compound; space group; system; method; CBM depth below vacuum [eV]
perovskite YGaO3; Pnma; (001) surface, 10.5 Å thin film; HSE06; 2.73
In4AlN3P2; R3m; (11-20) surface, 7.3 Å thin film; BEEF-vdW; 4.67
La2AgP2O; C2/m; (110) surface, 12.1 Å thin film; MS0; 2.23
Ba2MgF6; I4/mmm; (100) surface, 4.0 Å thin film; optPBE-vdW; 2.15
Rb2LiCoCl6; P-3m1; (11-20) surface, 10.3 Å thin film; r2SCAN; 5.11
B4PAs2Sb; Cm; (010) surface, 5.1 Å thin film; HISS+SOC; 5.79
Tl2Pd3Se4; Fmmm; (001) surface, 12.0 Å thin film; vdW-DF2; 4.39
Ba2VO4; I4/mmm; (001) surface, 6.6 Å thin film; r2SCAN; 0.66